r²SCAN gives K2TbNpO6 (space group Fm-3m) (remark: 4f levels left out) a SOC-corrected formation energy of -2.911 eV per atom.
r²SCAN gives Nd2ThPN5 (space group I4/mcm) (remark: 4f levels left out) a SOC-corrected formation energy of -1.540 eV per atom.
r²SCAN gives NdNpO4 (space group R-3m) (remark: 4f levels left out) a SOC-corrected formation energy of -3.593 eV per atom.
r2SCAN+rVV10 predicts that CsNpAu2Sb2 (space group P-3m1) has a SOC-corrected formation energy of -0.644 eV per atom and a N(EF) including spin-orbit coupling of 0.14 per eV per atom.